DFT results

We ran DFT (r2SCAN) on Sr6MgZr(BO3)6 (R-3) and found that its lattice thermal conductivity in its best direction at 300 K by the Boltzmann equation in r2SCAN is 2.03 W/(m K).
We ran r2SCAN+rVV10 on orthorhombic MgZn2Te3 (Imm2) and found that its lattice thermal conductivity in its best direction at 300 K by the Boltzmann equation in r2SCAN is 14.38 W/(m K).
When tetragonal ordered Ge0.5Si0.5S2 (I-4) is calculated with DFT (r2SCAN), the lattice thermal conductivity in its best direction at 300 K by the Boltzmann equation in r2SCAN is 11.09 W/(m K).
When spinel zinc thioaluminate is calculated with DFT (r2SCAN), the lattice thermal conductivity in its best direction at 300 K by the Boltzmann equation in r2SCAN is 11.78 W/(m K).